Simulation summary

1. Ge3Si2 [R-3m], +3% biaxial strain in the (0001) plane: HSE theoretical E_gap 0.59 eV [experimental value: Si0.4Ge0.6 (alloy, amorphous): optical gap = 1.41 eV (film, hydrogenated alloy)]
2. As2SO6 [C2/c, monoclinic]: HSE theoretical E_gap 5.18 eV
3. K2MgCdSb2 (potassium magnesium cadmium antimonide) [P-4m2, tetragonal]: r²SCANh theoretical E_gap 1.27 eV
4. KFeI4 [P-4]: r²SCAN50 theoretical E_gap 5.16 eV
5. B3N2As [P3m1, trigonal], under 4 GPa: LAK theoretical E_gap 0.00 eV
6. intermetallic WAl [P4/nmm, tetragonal], keeping the WSi lattice: r²SCAN theoretical E_gap 0.00 eV
7. B1 zirconium(III) nitride, +1.5% [111] uniaxial strain: GGA-PBEsol theoretical E_gap 0.00 eV [experimental value: unstrained ZrN (NaCl type, Fm-3m): band gap = 0 eV (a metal, no gap)]
8. In2Ag2Te3Se [C2, monoclinic]: r²SCAN theoretical E_gap 0.49 eV